First-principles data

Task: estimate the DFT-PBE result for the (11-20) surface of CuPt-ordered InGaSb2 (space group R3m) (6.8 Å film).
Answer: E_vac − E_CBM 4.43 eV

Task: estimate the WC result for the (001) KNaSe surface (space group Pnma) (t_film = 8.8 Å).
Answer: E_vac − E_CBM 1.51 eV

Task: estimate the DFT-r2SCAN result for the (001) surface of karrooite (MgTi2O5) (space group Cmcm) (15.0 Å film).
Answer: E_vac − E_CBM 3.65 eV

Q: What does DFT-PBEsol give for an atomically thin sheet of ordered Hf0.5Zr0.5S2 (space group C2/m) (1 monolayer)?
A: The E_vac − E_CBM is 5.58 eV.

Q: What does DFT-PBE give for the (110) surface of HfGeTe4 (space group Cmc21) (11.5 Å film)?
A: The E_vac − E_CBM is 4.10 eV.

Task: estimate the DFT-HSE06 result for the (11-20) ordered In0.5Ga0.5As surface (space group P3m1) (t_film = 10.3 Å).
Answer: E_vac − E_CBM 3.72 eV

Q: What does DFT-PBEsol give for the (001) common salt surface (t_film = 5.6 Å)?
A: The E_vac − E_CBM is 1.74 eV.
Measurements on NaCl (Fm-3m) find an electron affinity of 0.5 eV (single crystal, from Ag vacuum threshold minus Ag contact barrier, internal photoemission threshold).

Q: What does PBE+D3(BJ) give for the (11-20) ordered Ga0.5Al0.5As0.5Sb0.5 surface (space group P3m1) (t_film = 10.6 Å)?
A: The E_vac − E_CBM is 3.76 eV.